First-principles data

r2SCAN run on Hf₂Zr₃B₁₀ [P6/mmm, hexagonal] finished: bulk modulus K = 249 GPa
r2SCAN run on Ni₃PdZn₄ [I4/mmm, tetragonal] finished: room-temperature resistivity = 4.2 μΩ·cm
r2SCAN run on Mg₃B₅C [P6̄2m, hexagonal] finished: volume = 9.1 Å³/atom
r2SCAN run on SrCaScN₂ [P3m1, trigonal] finished: bulk modulus K = 56 GPa